DFT results

With LC-ωPBE-D3(BJ)/SMD//B3LYP-D4 with no outer waters and a literature proton hydration energy, we obtain for the reaction [Fe(NH2OH)(H2O)5]²⁺ ⇌ [Fe(NH2OH)(OH)(H2O)4]⁺ + H⁺ in aqueous solution (ligand, in any protonation state: hydroxylamine) (remark: the same calculation in ωB97M-V/SMD missed its lab check; the method's mean absolute error on like measurements is 4.1 log units) a pK_a at 25 °C of 7.0.
With r2SCAN meta-GGA, we obtain for calcium-doped ZrO2, antipolar orthorhombic phase (Pbca), 3.12% of cation sites doped, 1.56% of oxygen sites vacant as compensation (epitaxial constraint: polar phase (111), biaxial strain -3%, orientation of lowest energy for this phase, 1 SQS, Zr31CaO63) (remark: not checked against measurements) a minimum pseudocubic lattice parameter of 5.005 Å, an intermediate pseudocubic lattice parameter of 5.072 Å and a largest of the three pseudocubic cell lengths of 5.218 Å.
Calculations on a complex of the hydrogen interstitial and the hydrogen interstitial (H_i–H_i) in monoclinic ZrO2 [P21/c, no. 14] (ground-state structure at each charge state q) with HSE06 hybrid DFT (remark: the pair may not be bound; not checked against measurements) yield a thermodynamic transition level ε(+2/0) relative to the valence band maximum at a hydrostatic volumetric strain of -1.5% of 3.559 eV, a thermodynamic transition level ε(+2/0) relative to the valence band maximum at a hydrostatic volumetric strain of +1.5% of 3.540 eV, a defect level E(+2/0) − Ev, (001) biaxial strain of -2% of 3.586 eV, a (+2/0) charge transition level above the VBM at -1% strain under uniaxial stress along [100] of 3.559 eV and a (+2/0) charge transition level above the VBM at +1% strain under uniaxial stress along [100] of 3.514 eV.
Calculations on a 3-atom Cu cluster on Ru(0001) (lowest form found, unreacted with the surface) with DFT (PBEsol) (remark: the same calculation in r2SCAN+rVV10 missed its lab check) yield a binding energy per atom relative to isolated adatoms (positive = bound) of 0.21 eV, a single-atom removal energy, referenced to an isolated adatom on the surface of 0.42 eV, a ΔE per atom relative to bulk metal of 0.25 eV and an Eb/n relative to isolated gas-phase atoms (positive = bound) of 3.83 eV.
Calculations on GeH4 on dehydrated amorphous SiO2 with strained, exposed Si and 1.4 free OH/nm² (intact molecule, surface coverage 0.69 nm^-2) with ωB97M-V//r2SCAN+rVV10 (remark: the same calculation in r2SCAN+rVV10 missed its lab check; one small patch, and a learned potential made the glass; the surface is metastable, as it has a lower form) yield an adsorption energy, defined as E(adsorbate/surface) − E(surface) − E(free adsorbate) of -0.34 eV.
Calculations on one impact of a neutral 50 eV Ar atom on Cl/Si(100)-(2×1) (two Cl per dimer, one on each atom) (incident at 75° from the normal, on a line that passes 1.52 Å from Cl 1.9 Å above the top and 0.90 Å from Cl 1.9 Å above the top, slab at 0 K, depths below the host's highest atom, negative above it) with r2SCAN molecular dynamics (remark: one trajectory, not a mean) yield a lattice kinetic energy of the slab at time 25.9 fs of 0.01 eV, a lattice kinetic energy of the slab at time 30.1 fs of 0.02 eV, a lattice kinetic energy of the slab at time 51.1 fs of 0.05 eV, a lattice kinetic energy of the slab at time 58 fs of 1.06 eV, a lattice kinetic energy of the slab at time 68.8 fs of 2.84 eV and a lattice kinetic energy of the slab at time 96.5 fs of 5.21 eV.
Calculations on the etch reaction 1/2 In2O3(s) + 3 CH3COOH(g) → In(CH3COO)3(g) + 1.5 H2O(g) of bulk solid phase of In2O3 [Ia-3] with ωB97M-V//r2SCAN+rVV10 (remark: only r2SCAN+rVV10 has a lab check's verdict) yield an overall energy of reaction per atom etched of 0.27 eV.
With r2SCAN+rVV10, we obtain for interstitial Mg in 2H-MoS2 [P63/mmc] a Bader charge on Mg for defect charge state q = +2 of 1.71 e, a Bader charge on Mg for defect charge state q = +1 of 1.67 e and a Bader charge on Mg for defect charge state q = 0 of 1.65 e.
With HSE06 hybrid DFT, we obtain for a complex of fluorine replacing oxygen and the hydrogen interstitial (F_O–H_i) in θ-Al2O3 (ground-state structure at each charge state q) (remark: not checked against measurements) a minimum principal component of the elastic dipole tensor for q = 0 (positive = expansive) of 2.8 eV, an intermediate principal elastic dipole component, charge 0 (sign convention: positive = expansive) of 7.9 eV and a largest principal value of the elastic dipole tensor in charge state 0 (positive for lattice expansion) of 11.9 eV.
With r2SCAN on r2SCAN+rVV10 geometries, we obtain for an N atom (bonded to 2 C and Sn) of intact adsorbed Sn(NMe2)4 on bare CoSi2(111), ending in a Si-Co-Si trilayer (coverage 0.91 per nm²) (remark: partly dissociated, with a bond stretched by over 18%; at best metastable, as a reacted form is lower) a Bader effective charge of nitrogen in the ground state of -1.27 e.
With HSE06 hybrid DFT, we obtain for F on O's site next to N on O's site in HfZrO4 [Pc] (an ordered alloy, in its lowest form at each charge) (remark: not checked against measurements) a relaxation volume for q = +2, EF at the VBM of 5.9 Å³, a relaxation volume (charge state +2, electron reservoir at the CBM) of 9.4 Å³, a biaxial strain coefficient of the formation energy ((001) plane, tensile strain positive) in charge state +2, Fermi energy at the valence-band maximum of -79 meV/% and a formation energy strain slope, uniaxial tension ∥ [100], q = +2, EF − E_VBM = 0 of -12 meV/%.
With HSE06 hybrid DFT, we obtain for epitaxial Al0.25Ga0.75N/GaN(0001) stack with Al0.25Ga0.75N strained to the in-plane lattice constant of GaN (interface (2): Al0.25Ga0.75N/GaN, GaN surface orientation (000-1), N-face) (remark: the alloy is an ordered stand-in; not checked against measurements) a conduction band offset (CBM of Al0.25Ga0.75N less that of GaN) of 0.29 eV.
With r2SCAN+rVV10, we obtain for a wurtzite-phase Al0.75Sc0.25N(0001) layer between two molybdenum (110) contacts held at the same potential (film thickness: 8 cation planes, alloy order: zigzag minority-cation chains, electrodes: bcc Mo strained to the film, interfaces: abrupt, single domain) (remark: not checked against measurements) a mean out-of-plane polar cation–anion displacement δz in the bulk crystal of 0.55 Å.
With HSE06 on r2SCAN geometries, we obtain for an H atom (neighbours Zn at 1.60 Å (which has 3 O), Zn at 1.73 Å (4 O); nearest O at 2.71 and 2.76 Å) at an O vacancy holding two H (charge +2; as one H on metal and a hydroxyl; the missing O was bonded to 2 In and 2 Zn; nearest metals Zn at 1.8 Å, Zn at 2.3 Å, In at 2.5 Å, In at 2.6 Å and Zn at 2.8 Å) in In-Zn-O in the amorphous phase (In:Zn at. ratio 1:3) (remark: such values missed their lab check, which had only other elements; a learned potential made the glass; the sign means little, as η is near 1) a ²H quadrupole coupling constant C_Q of 0.050 MHz and an asymmetry parameter of the nuclear quadrupole interaction of 0.92.
With transition-state theory on rev-vdW-DF2//r2SCAN+rVV10, we obtain for the reaction C3H9OSi* + H2 → C3H10OSi + H* at a full inhibitor layer of (dimethylamino)trimethylsilane (bound by SiMe3(NMe2) + H* → SiC3H9* + C2H7N; 2.8 per nm²) on Cu2O(100) with a bridging OH density of 5.6 nm⁻², as a model of the native oxide on Cu (lateral cell area 1.43 nm², under 10 Pa of gas) (remark: r2SCAN+rVV10 missed its lab check on layers' densities and losses; a higher saddle may lie on the way) a lg(r_net / s⁻¹) per site, competing pathways excluded, T = 150 °C of -7.8, a lg(r_net / s⁻¹) per site, competing pathways excluded, T = 250 °C of -5.7, a lg(r_net / s⁻¹) per site, competing pathways excluded, T = 350 °C of -4.3 and a lg(r_net / s⁻¹) per site, competing pathways excluded, T = 450 °C of -3.3.
With r2SCAN+rVV10, we obtain for ZrO2 (polar orthorhombic, No. 29) doped with Gd and Ta on 6.25% and 6.25% of the cation sites respectively (fully relaxed (zero stress), one Zr28Gd2Ta2O64 SQS realization, single ferroelectric domain, Voigt axes 1 ∥ long lattice vector and 3 ∥ P counted from fluorite) (remark: not checked against measurements) an elastic modulus C11 of 361 GPa, an elastic modulus C22 of 380 GPa, an elastic modulus C33 of 362 GPa, an elastic modulus C23 of 124 GPa, an elastic modulus C13 of 108 GPa and an elastic modulus C12 of 142 GPa.